Simulation summary

Task: estimate the r2SCAN-D4//ωB97X-D3(BJ) result for gaseous MoCl4(NCMe)⁻ (quartet, anion of: (acetonitrile)tetrachloromolybdenum).
Answer: ΔE_el(quartet → doublet) 0.15 eV